First-principles data

## Mo2SSe3, 2D form, +3% uniaxial strain along a shortest lattice vector, other dimensions held
PBEsol results
mean distance to the nearest neighbour: 2.454 Å
height between the outermost atoms: 3.345 Å
shortest distance from S to its first shell of neighbours: 2.386 Å
longest distance from S to its first shell of neighbours: 2.413 Å

## trigonal Zn2Cd3MgO6 (P3m1), +2.25% shear strain between [11-20] and [1-100]
PBE results
mean distance to the nearest neighbour: 2.060 Å
shortest distance from Cd to its first shell of neighbours: 2.182 Å
longest distance from Cd to its first shell of neighbours: 2.240 Å

## orthorhombic W2CrCN2 (Imm2), on the lattice of CrNb2CN2
PBEsol results
mean distance to the nearest neighbour: 2.100 Å
mean distance from the W site to its 6 nearest neighbours: 2.191 Å

## hexagonal CuScO2 (copper scandium oxide) (P63/mmc), on the lattice of CuInO2
PBEsol results
mean distance to the nearest neighbour: 1.933 Å
mean distance from the Sc site to its 6 nearest neighbours: 2.162 Å

## tetragonal SnSi4Ge5 (I-4), +1.6% uniaxial strain along [001], other dimensions held
r2SCAN results
mean distance to the nearest neighbour: 2.435 Å
shortest distance from Si to its first shell of neighbours: 2.411 Å
longest distance from Si to its first shell of neighbours: 2.435 Å

## cubic PbGeO3 (lead metagermanate) (Pm-3m), +2% uniaxial strain along [001], other dimensions held
PBEsol results
mean distance to the nearest neighbour: 2.087 Å
shortest distance from Ge to its first shell of neighbours: 1.920 Å
longest distance from Ge to its first shell of neighbours: 1.959 Å

## monoclinic Al2GaScO6 (Cm), on the lattice of GdGaAl2O6
PBEsol results
mean distance to the nearest neighbour: 1.885 Å
mean distance from the Sc site to its 4 nearest neighbours: 2.006 Å

## cubic Ni20B6Sn3 (Fm-3m), +3% uniaxial strain along [111], other dimensions held
r2SCAN results
mean distance to the nearest neighbour: 2.151 Å
shortest distance from Ni to its first shell of neighbours: 2.075 Å
longest distance from Ni to its first shell of neighbours: 2.165 Å

## B3As3N8 (Pm), on the lattice of B3V3N8
PBE results
mean distance to the nearest neighbour: 1.649 Å
mean distance from the As site to its 4 nearest neighbours: 1.814 Å

## MnPS3 (C2/m), +1% biaxial strain in the (001) plane, other dimensions held
rev-vdW-DF2 results
mean distance to the nearest neighbour: 2.156 Å
shortest distance from S to its first shell of neighbours: 2.049 Å
longest distance from S to its first shell of neighbours: 2.050 Å

## InGaAs2 (P3m1), +1.5% biaxial strain in the (11-20) plane, other dimensions held
r2SCAN results
mean distance to the nearest neighbour: 2.531 Å
shortest distance from In to its first shell of neighbours: 2.613 Å
longest distance from In to its first shell of neighbours: 2.682 Å

## ZnIn2Te4 (zinc indium telluride), 2D form
PBEsol results
mean distance to the nearest neighbour: 2.745 Å
height between the outermost atoms: 10.83 Å
lattice constant a: 4.320 Å
mean distance from the Te site to its first shell of neighbours: 2.777 Å

## zinc-blende FeN (F-43m), +1.6% uniaxial strain along [110], other dimensions held
PBEsol results
mean distance to the nearest neighbour: 1.814 Å
shortest distance from Fe to its first shell of neighbours: 1.814 Å
longest distance from Fe to its first shell of neighbours: 1.821 Å

## monoclinic NbTaY2O8 (C2), -2.25% biaxial strain in the (100) plane, other dimensions held
PBEsol results
mean distance to the nearest neighbour: 1.949 Å
shortest distance from O to its first shell of neighbours: 1.843 Å
longest distance from O to its first shell of neighbours: 1.936 Å

## Mo2SeTe3 (P3m1), +2.4% biaxial strain in the (0001) plane, other dimensions held
rev-vdW-DF2 results
mean distance to the nearest neighbour: 2.690 Å
shortest distance from Te to its first shell of neighbours: 2.736 Å
longest distance from Te to its first shell of neighbours: 2.747 Å

## PbSn2O3 (P4/nmm), +1.5% uniaxial strain along [001], other dimensions held
rev-vdW-DF2 results
mean distance to the nearest neighbour: 2.268 Å
shortest distance from O to its first shell of neighbours: 2.258 Å
longest distance from O to its first shell of neighbours: 2.315 Å

## rhombohedral WNbTa2C4 (R3m), +4.5% shear strain between [1-100] and [11-20]
PBEsol results
mean distance to the nearest neighbour: 2.173 Å
shortest distance from C to its first shell of neighbours: 2.151 Å
longest distance from C to its first shell of neighbours: 2.264 Å

## monoclinic PdPtSe4 (P21/c), +1.6% uniaxial strain along [001], other dimensions held
PBEsol results
mean distance to the nearest neighbour: 2.430 Å
shortest distance from Se to its first shell of neighbours: 2.406 Å
longest distance from Se to its first shell of neighbours: 2.452 Å

## trigonal GaInPAs (P3m1), +5.4% shear strain between [1-100] and [11-20]
PBE results
mean distance to the nearest neighbour: 2.494 Å
shortest distance from P to its first shell of neighbours: 2.452 Å
longest distance from P to its first shell of neighbours: 2.583 Å

## orthorhombic NiPtGeSi (Pmn21), on the lattice of PtPdGeSi
PBE results
mean distance to the nearest neighbour: 2.477 Å
mean distance from the Ni site to its 10 nearest neighbours: 2.727 Å

## YScInN3 (P3m1), +1.5% shear strain between [11-20] and [1-100]
PBE results
mean distance to the nearest neighbour: 2.322 Å
shortest distance from Y to its first shell of neighbours: 2.383 Å
longest distance from Y to its first shell of neighbours: 2.401 Å

## SnZrTiS6, sheet
PBE results
mean distance to the nearest neighbour: 2.487 Å
height between the outermost atoms: 2.898 Å
lattice constant a: 6.257 Å
mean distance from the Sn site to its 6 nearest neighbours: 2.584 Å

## trigonal MoRu5 (P-3m1), on the lattice of Ru5Co
PBE results
mean distance to the nearest neighbour: 2.612 Å
mean distance from the Mo site to its 12 nearest neighbours: 2.683 Å

## monoclinic Ga4Ni3 (C2/m), on the lattice of Ni3Al4
PBE results
mean distance to the nearest neighbour: 2.422 Å
mean distance from the Ga site to its 5 nearest neighbours: 2.470 Å